VMo2S4 (space group C2/m) was studied in r2SCAN meta-GGA, where its rigidity modulus equals 70 GPa and its Young's modulus E equals 170 GPa. Within r2SCAN+rVV10, YbCrSb (ytterbium chromium antimonide) (space group P4/nmm) is found to have a rigidity modulus of 36 GPa and a Young's modulus E of 90 GPa. MnO (space group Pm-3n) was studied in r2SCAN+U, where its rigidity modulus equals 17 GPa and its Young's modulus E equals 49 GPa. As measured, MnO (cubic, Fm-3m) has a Young's modulus of 173 GPa (293 K, polycrystal average from single-crystal data). As measured, MnO (rock salt, Fm-3m) has a shear modulus of 69 GPa (single crystal, 280 K, Hill average from single-crystal constants, ultrasonic pulse). NbVF6 (space group P-1) was studied in r2SCAN+U, where its rigidity modulus equals 18 GPa. TaWC2 (space group P63/mmc) was studied in r2SCAN meta-GGA, where its rigidity modulus equals 169.6 GPa and its Young's modulus E equals 440 GPa. BaScInTe4 (barium scandium indium telluride) (space group I-4) was studied in r2SCAN+rVV10, where its rigidity modulus equals 11 GPa and its Young's modulus E equals 28 GPa. Within r2SCAN meta-GGA, Cu20Zn3Be7O40 (copper zinc beryllium oxide) (space group P3m1) is found to have a rigidity modulus of 91 GPa and a Young's modulus E of 236 GPa. Within r2SCAN+U, Cs2Fe2O9PV (space group C2/m) is found to have a rigidity modulus of 21 GPa and a Young's modulus E of 51 GPa. Na2FeAlMo2O10 (space group P-1) was studied in r2SCAN+U, where its rigidity modulus equals 38 GPa and its Young's modulus E equals 96 GPa. Within r2SCAN meta-GGA, ThFe2As2 (thorium iron arsenide) (space group I4/mmm) is found to have a rigidity modulus of 53 GPa and a Young's modulus E of 138 GPa. Al2O3 (space group Amm2) was studied in r2SCAN meta-GGA, where its rigidity modulus equals 70 GPa and its Young's modulus E equals 183 GPa. Experiment gives Al2O3 (R-3c) a shear modulus of 163 GPa (ceramic, pore-free). Experiment gives Al2O3 (α, R-3c) a Young's modulus of 380 GPa. Within r2SCAN meta-GGA, NaTaNb2N4 (sodium tantalum niobium nitride) (space group Pmma) is found to have a rigidity modulus of 190 GPa and a Young's modulus E of 462 GPa.